DFT results

| formula | space group | system | functional | remark | result |
|---|---|---|---|---|---|
| Ti₂CO | I4₁/amd | - | SCAN+rVV10 | - | calculated energy band gap 0.00 eV |
| B8 aluminum monophosphide | - | N on the P site, 1-in-24 replacement | vdW-DF3-opt2 | doubtful | electronic DOS in a window of about ±0.4 eV centered on the Fermi energy 0.202 states/eV per atom |
| IrCs₂FCl₅ | I4mm | neutral Cl vacancy (site 1 of 2), 36-atom cell, μi = μi(pure element) | r2SCAN meta-GGA | - | formation energy E_f 2.09 eV |
| Cd₂MgSSe₂(100) surface | Immm | 7.8-Å-thick slab | HSEsol | - | ionisation energy 5.76 eV |
| NbMo3Se4Te4 | P3m1 | Cr substituting for Mo (next to 6 Se), 1 in 9 | MACE-MPA-0 (machine-learned potential) | doubtful: it includes the strain energy of another functional's geometry | substitution energy E_sub 0.85 eV |
| CrTi₄N₅ | R-3m | - | DFT (PBEsol) | - | lattice parameter along the a axis 2.971 angstrom; c lattice constant 35.71 angstrom |
| Ge₂BiGaTe₅ | R3m | neutral Ge on the Bi site, 36-atom cell, μi = μi(pure element) | vdW-DF-cx | doubtful: it includes the strain energy of another functional's geometry | formation energy E_f 0.10 eV |
| Sc₄As₃Te | P6₃/mmc | - | DFT-LDA | - | electronic DOS in a window of about ±0.4 eV centered on the Fermi energy 0.326 states/eV per atom |
| Ti2TaCo3 | P4/mmm | - | EAM (force field) | doubtful: it relaxed to a cell whose proportions differ from the given one's by over 8% | bulk modulus K 145 GPa |
| YWN3 | C2/m | (010) surface, 3.6 Å film | HSE06 hybrid DFT | - | average nearest-neighbor distance ⟨dNN⟩ 1.912 angstrom; slab thickness d between the centres of the outermost atoms 4.308 angstrom; shortest interatomic distance 1.747 angstrom |
| AgZrMg | - | (110)-oriented slab, ≈12-Å-thick layer, indices in the ordered crystal's lattice basis | SCAN+rVV10 | - | work function Φ 4.11 eV |
| tetragonal Heusler SnRh₂Fe(100) surface | - | 8.2-Å-thick slab | r2SCAN meta-GGA | doubtful | spin polarization near the Fermi level -42.60 % |
| Ti5Pd2NiSi8 | Pm | - | r2SCAN meta-GGA | - | enthalpy of formation -0.54 eV atom⁻¹ |
| Al₄PAsSb₂ | P3m1 | neutral P vacancy, 32-atom supercell | MVS | doubtful: the moment doesn't fit the electron count, so bands are partly filled on this k-mesh | total spin moment per cell 0.790 Bohr magnetons; largest single-site spin moment (m_max) 0.062 Bohr magnetons |
| GaAgLa₆(100) surface | I4/mmm | 8.0-Å-thick slab | DFT (PBEsol) | - | work function Φ 3.01 eV |
| SnHgSr | Cmc2₁ | neutral C in an interstitial position, 24-atom cell, μi = μi(pure element) | DFT (PBEsol) | doubtful: the cells may differ in a second way, such as a distortion that only some of them made, so their differences needn't come from the stated change | formation energy E_f 3.58 eV |
| Pt4TiPd3Si2Ge2 | I4mm | - | r2SCAN meta-GGA | - | calculated energy band gap 0.00 eV |
| AlPt₅Hf | P4/mmm | neutral Pt on the Hf site, 28-atom supercell | r2SCAN+SOC | - | electronic DOS in a window of about ±0.4 eV centered on the Fermi energy 0.520 states/eV per atom |
| L12 InPt₃ | Pm-3m | Mo on the In site, 1-in-8 replacement | r2SCAN meta-GGA | - | lattice parameter along the a axis 4.004 angstrom; average distance from the dopant site to its 12 nearest neighbors 2.759 angstrom; ΔV/V (per-atom volumes) -0.747 % |
| WMn₃O₆ | R3 | Ag on the Mn site (site 2 of 3), 1-in-12 replacement | DFT (PBEsol) | - | total spin moment per cell 16 Bohr magnetons; largest single-site spin moment (m_max) 4.042 Bohr magnetons |
| Cu₅Ru | Pm | - | PBEsol+DMFT | - | largest long-lived d-shell local moment in the paramagnetic state 0.200 Bohr magnetons; highest instantaneous on-site magnetic moment of the d electrons 1.516 Bohr magnetons; quasiparticle mass enhancement 1.151 |
| Au2Ga2Sn | P63/mmc | (0001) surface, 12.8 Å film | r2SCAN+SOC | - | work function Φ 4.22 eV |
| La2ScInO6 | P21/c | (010) surface, 5.7 Å film | MACE-MPA-0 (machine-learned potential) | doubtful | specific surface energy 1.02 J/m2 |
| AlPdPt₂ | Fmmm | neutral Pd on the Pt site (12-fold site), 32-atom cell, μi = μi(pure element) | r2SCAN meta-GGA | - | formation energy E_f 0.15 eV |